Simulation summary

Zr2CoGe in #11 (+0.5% equibiaxial strain in (010)) was studied in GGA-PBEsol, where its calculated energy gap equals 0.00 eV.
C4H10O in #1 (under 1.5 GPa) was studied in HSE06+D3(BJ) (remark: doubtful: the cell isn't fully relaxed), where its calculated min. direct gap equals 7.859 eV.
LaInS2 in R-3m (at 0.5 GPa) was studied in r2SCANh, where its calculated min. direct gap equals 2.797 eV.
Within r²SCAN, Fe10MnCo in P-1 (remark: doubtful: the run may have ended in a false, metastable or unconverged electronic or spin state) is found to have a density of electronic states g(E) within roughly 0.4 eV on either side of the Fermi level of 0.575 states/eV per atom, a spin polarization around the Fermi energy of -20.75 % and a maximum site-projected spin moment of 2.813 μ_B.
Within GGA-PBEsol, Ti2Te3 in #148 (-3% equibiaxial strain in (10-10)) is found to have a density of electronic states g(E) within roughly 0.2 eV on either side of the Fermi level of 0.638 states/eV per atom, a ΔE vs. the undeformed cell of 17.73 meV/atom and an average in-plane stress (tensile positive) of -4.175 GPa.
BaNiPb2 in #63 (-0.5% [100] uniaxial strain) was studied in PET-MAD-S 1.6 (machine-learned potential), where its V/N equals 28.3 Å³/atom.
Within MACE-MPA-0 (machine-learned potential), Ga6C3N2 in #166 is found to have a lowest zone-center optical phonon frequency (negative if imaginary) of 65.08 cm⁻¹.
Within LDA, V5Ge in #189 is found to have a density of electronic states g(E) within roughly 0.2 eV on either side of the Fermi level of 1.187 states/eV per atom.
CaCo2Sn2 in #139 was studied in r2SCAN+rVV10, where its density of electronic states g(E) within roughly 0.2 eV on either side of the Fermi level equals 0.465 states/eV per atom.
BaSrScBiO6 in #146 was studied in QSGW, where its calculated energy gap equals 5.07 eV.
Cr3Zn in Cmmm was studied in SevenNet-0 (machine-learned potential), where its Hill-averaged shear modulus G_H equals 37.46 GPa, its VRH-averaged elastic modulus E equals 105.5 GPa, its ν (Hill average) equals 0.408, its aggregate compressional wave velocity V_P equals 5.657 km s⁻¹, its aggregate shear-wave velocity V_S equals 2.225 km s⁻¹ and its θ_D from elastic constants equals 326.6 K.
ordered RbZn0.5Cd0.5As in #115 was studied in PET-OMat-S (machine-learned potential), where its heat of formation equals -0.38 eV atom⁻¹.
HfZrIrCo in #216 was studied in GGA-PBEsol (remark: not the ground state), where its incompressibility equals 185 GPa.
Within TPSS, Ni2CuGa in #123 (in the unit cell of Ni2CuSn) is found to have a total magnetic moment per atom of 0.00 μB per atom.
Within SOGGA, MnFe2MgN in #123 is found to have a total magnetic moment per atom of 0.81 μB per atom.
TiHg in P4/nmm was studied in PBEsol+DMFT, where its maximum long-time d-shell magnetic moment in the paramagnetic phase equals 0.408 μ_B, its max. d-shell μ_inst equals 1.748 μ_B and its quasiparticle mass enhancement factor m*/m_b equals 1.392.